crystal & symmetry & case & theory & remark & result \\
\hline
trigonal Cd$_{3}$Hg$_{2}$Zn$_{3}$S$_{8}$ & P3m1, trigonal & - & PBEsol & - & a 3.986 Å; c-axis lattice parameter 26.42 Å \\
monoclinic RhAg$_{2}$F$_{8}$ & C2/m, monoclinic & (100) facet, 14.5 Å film & r2SCAN & doubtful: the cells may be in different spin or electronic states, so their differences needn't come from the stated change & density of states within about 0.2 eV of the Fermi energy 0.504 states/eV per atom; spin polarisation in the vicinity of the Fermi level -59.23 % \\
tetragonal ScTiPd$_{6}$ & P4/mmm, tetragonal & neutral palladium-site vacancy (next to 8 Pd and 4 Ti), 32-atom cell, from the pure elements & PBEsol & - & ΔE$_{f}$ 2.16 eV \\
NaLiY2F8 & Cmcm & neutral Li interstitial, 24-atom cell, from the pure elements & r²SCAN+D3(BJ) & - & ΔE$_{f}$ 1.16 eV \\
Mg2Ni3As & R-3m & neutral As-on-Ni antisite, 24-atom cell & HSE06 & - & density of states within about 0.4 eV of the Fermi energy 0.319 states/eV per atom \\
Rh4Pt & I4/m & (001) surface, 7.6 Å film & r2SCAN & - & surface energy 2.56 J m⁻² \\
tetragonal Fe$_{5}$CoNi$_{4}$ & P4/mmm, tetragonal & - & PBEsol & - & a 2.471 Å; c-axis lattice parameter 17.64 Å \\
tetragonal NbMo$_{2}$ & I4/mmm, tetragonal & (001) facet, 9.5 Å film & HSE06 & doubtful: it includes the strain energy of another functional's geometry & surface energy 4.24 J m⁻² \\
Mg8Rh2Au & C2/m & - & r2SCAN & - & a 14.48 Å; b-axis length 4.435 Å; c-axis lattice parameter 6.695 Å; density ρ 4.996 g/cm3; average nearest-neighbor distance 2.693 Å; angle between the a and c axes of the conventional cell 112.6 deg \\
trigonal RuCo$_{2}$Ag & P3m1, trigonal & (11$\bar{2}$0) facet, 6.6 Å film & r2SCAN & - & surface energy 1.80 J m⁻² \\
hcp nickel & - & substitutional gold impurity, 1 in 36 & PBEsol & - & density of states within about 0.4 eV of the Fermi energy 1.621 states/eV per atom; spin polarisation in the vicinity of the Fermi level -70.98 %; highest spin moment of any atom 0.690 μ_B \\
trigonal Ta$_{5}$Nb$_{5}$C$_{2}$N$_{3}$ & P3m1, trigonal & carbon-site germanium (site 1 of 2), 25% Ge & SG4 & - & density of states within about 0.4 eV of the Fermi energy 0.436 states/eV per atom \\